Task: estimate the DFT (PBEsol) result for a single Na adatom on Pd(111).
Answer: distance to the nearest Pd atom (at its lowest site) 2.87 Å, height above the clean surface's outermost atom (at its lowest site) 2.38 Å, Bader charge (at its lowest site) 0.83 e, magnitude of its Hirshfeld spin moment (at its lowest site) 0.00 μB and energy in the hcp hollow less that in the fcc hollow -0.005 eV